Computed values

With rVV10, we obtain for orthorhombic Ta$_2$VC$_3$ [Immm] (-1.2% biaxial strain in the (100) plane) a N(E) within ~0.2 eV of E$_F$ of 0.428 states/eV per atom.